[r2SCAN meta-GGA] orthorhombic Pd5Al2Ge (No. 55): spectral extent of optical hyperbolicity = 0.00 eV, mean interband ε″ (800–2500 nm) = 39
[r2SCAN meta-GGA] tetragonal Ag4AuGa3 (No. 139): spectral extent of optical hyperbolicity = 0.00 eV, mean interband ε″ (800–2500 nm) = 44
[r2SCAN meta-GGA] Sc3Cu4Ga2 (P-3m1): spectral extent of optical hyperbolicity = 0.00 eV, mean interband ε″ (800–2500 nm) = 31
[r2SCAN meta-GGA] monoclinic AgAl (No. 11): spectral extent of optical hyperbolicity = 0.00 eV, mean interband ε″ (800–2500 nm) = 43